Computed values

* trigonal Zr₆CN₅ (#162): HSE06 atomic volume 12.1 Å3/atom